- BiAlF6 (R-3), Sn on the Bi site, site fraction 1/4: HISS computed widest band gap in the vicinity of the Fermi level 3.486 eV, computed energy separation between the highest filled and lowest empty states 2.188 eV, net μ_spin per cell 1 μ_B, maximum site-projected spin moment 0.334 μ_B